We ran HSE06 on orthorhombic K2Li4AsSb in Pmm2, #25 (remark: without LO-TO splitting) and found that its highest Γ-point phonon frequency is 438 cm^-1.
We ran HSE06 on HfTiAg in P4/nmm (remark: without LO-TO splitting) and found that its highest Γ-point phonon frequency is 306 cm^-1.